At the HSE06 level, ordered RbAuSe0.5Te0.25S0.25 in Imm2, #44 shows an a of 6.975 Å, a b-axis lattice constant of 14.52 Å, a c-axis lattice parameter of 8.360 Å, a calculated density of 5.676 g cm⁻³ and an average distance from each atom to its closest neighbor of 2.780 Å. At the GFN1-xTB (tight binding) level, InGa2P3 in I-4m2, #119 (+1.2% biaxial strain in the (001) plane) shows a volume of 23.7 Å³ per atom.